{"compound": "C9H11AlO2Se", "space_group": "P-1", "method": "r²SCAN+rVV10", "distance to the next valence band [eV]": 0.15}
{"compound": "Ce(HSO4)3", "space_group": "P63", "method": "r²SCAN+U", "net moment [μB per atom]": 0.05}
{"compound": "(NH4)2SnCl6", "space_group": "Fm-3m", "method": "r²SCAN+rVV10", "electron density of states mass [m_e]": 0.44, "effective density of conduction states at 300 K [per cm³]": 7.3e+18, "distance to the next conduction band [eV]": 3.14, "hole mass [m_e]": 1.9, "hole density of states mass [m_e]": 7.8, "effective density of valence states at 300 K [per cm³]": 5.4e+20}
{"compound": "PaK3Se4", "space_group": "Cmmm", "method": "DFT-HSE06", "calculated band gap [eV]": 2.24}